Formula  Symmetry  Theory  Result
NbMn2Ni9  P4/mmm  r2SCAN meta-GGA  plasma frequency 3.22 eV; rms Fermi velocity 3.03 ×10⁵ m/s; resistivity times mean free path 17.3 ×10⁻¹⁶ Ω m²; lowest plasma frequency 2.17 eV; highest plasma frequency 3.64 eV; resistivity times mean free path along best axis 14.2 ×10⁻¹⁶ Ω m²
hexagonal Mn4GeSiC2  P-6m2  r2SCAN meta-GGA  plasma frequency 0.92 eV; rms Fermi velocity 2.16 ×10⁵ m/s; resistivity times mean free path 133 ×10⁻¹⁶ Ω m²; lowest plasma frequency 0.91 eV; highest plasma frequency 0.95 eV; resistivity times mean free path along best axis 116 ×10⁻¹⁶ Ω m²
tetragonal CuMoNb2  P4/mmm  r2SCAN meta-GGA  plasma frequency 5.19 eV; rms Fermi velocity 4.20 ×10⁵ m/s; resistivity times mean free path 8.87 ×10⁻¹⁶ Ω m²; lowest plasma frequency 5.00 eV; highest plasma frequency 5.55 eV; resistivity times mean free path along best axis 7.55 ×10⁻¹⁶ Ω m²
cubic InMgBa2  Fm-3m  r2SCAN meta-GGA  plasma frequency 3.77 eV; rms Fermi velocity 5.02 ×10⁵ m/s; resistivity times mean free path 19.8 ×10⁻¹⁶ Ω m²
orthorhombic Sn3Au3Sr  Pmmn  r2SCAN meta-GGA  plasma frequency 3.77 eV; rms Fermi velocity 6.39 ×10⁵ m/s; resistivity times mean free path 24.1 ×10⁻¹⁶ Ω m²; lowest plasma frequency 3.32 eV; highest plasma frequency 4.26 eV; resistivity times mean free path along best axis 19.9 ×10⁻¹⁶ Ω m²
ZrAl5  Cmmm  r2SCAN meta-GGA  plasma frequency 5.32 eV; rms Fermi velocity 5.76 ×10⁵ m/s; resistivity times mean free path 10.9 ×10⁻¹⁶ Ω m²; lowest plasma frequency 4.43 eV; highest plasma frequency 6.04 eV; resistivity times mean free path along best axis 8.84 ×10⁻¹⁶ Ω m²
cubic Pt3SrO4  Pm-3n  r2SCAN meta-GGA  plasma frequency 1.71 eV; rms Fermi velocity 3.39 ×10⁵ m/s; resistivity times mean free path 61.7 ×10⁻¹⁶ Ω m²
orthorhombic Ru3Cr2V3  Immm  r2SCAN meta-GGA  plasma frequency 3.82 eV; rms Fermi velocity 3.13 ×10⁵ m/s; resistivity times mean free path 11.4 ×10⁻¹⁶ Ω m²; lowest plasma frequency 1.86 eV; highest plasma frequency 4.54 eV; resistivity times mean free path along best axis 8.06 ×10⁻¹⁶ Ω m²